Crystal & Space group & System & Method & Result \\
\hline
PbSn4ZnSe6 & P2/m & - & PBEsol & density of electronic states g(E) within roughly 0.4 eV on either side of the Fermi level 0.141 states/eV per atom \\
CrMgRu2Zn & Pmmn & (100) plane strained biaxially by +2.25%, remaining dimensions unchanged & PBEsol & density of electronic states g(E) within roughly 0.4 eV on either side of the Fermi level 0.821 states/eV per atom; strain energy per atom 12.49 meV/atom; avg. in-plane stress (+ = tension) 5.879 GPa \\
MoS4Se4Sn3 & P3m1 & - & LDA & density of electronic states g(E) within roughly 0.4 eV on either side of the Fermi level 0.388 states/eV per atom \\
Hf2NbO8Zr & P-42m & - & PBEsol & density of electronic states g(E) within roughly 0.4 eV on either side of the Fermi level 0.412 states/eV per atom \\